compound, case, theory, remark, "log10 of the rate of crossing the barrier in s⁻¹ (from the gas at 1 Torr, per free site, 100 °C)", "log10 of the rate of crossing the barrier in s⁻¹ (from the gas at 1 Torr, per free site, 200 °C)", "log10 of the rate of crossing the barrier in s⁻¹ (from the gas at 1 Torr, per free site, 300 °C)", "log10 of the rate of crossing the barrier in s⁻¹ (from the gas at 1 Torr, per free site, 400 °C)", "log10 of the rate constant of crossing the barrier in s⁻¹ (from the adsorbed state, 100 °C)", "log10 of the rate constant of crossing the barrier in s⁻¹ (from the adsorbed state, 200 °C)"
"SiO2(101) (α-cristobalite, 4.9 single silanols/nm²)", "reaction O-H* + SiI4 → O-SiI3* + HI (first ligand exchange), lateral cell size 1.63 nm²", transition-state theory on HSE06-D3(BJ)//r2SCAN+rVV10 with a CCSD(T) cluster correction, r2SCAN+rVV10 missed its lab check on barriers, -6.1, -5.0, -4.2, -3.7, -3.7, -0.4